Computed values

- monoclinic HfO₂ [P2₁/c], Cuᵢ–Lu_{Hf} complex, charge -1, spin 1/2, about C1 symmetry, nucleus: Hf with 7 O at 2.07 to 2.28 Å and 1 Cu at 2.69 Å, 2.69 Å from the atom with the most spin: PBEsol on HSE06 geometries (remark: hardly checked against measurements for such a metal; this charge is never the stable one; the orbital term is left out, and may be large; the isotropic part lacks core polarization) isotropic ¹⁷⁷Hf hyperfine coupling a 0.22 MHz, axial ¹⁷⁷Hf hyperfine coupling b (A∥ = a + 2b) 3.11 MHz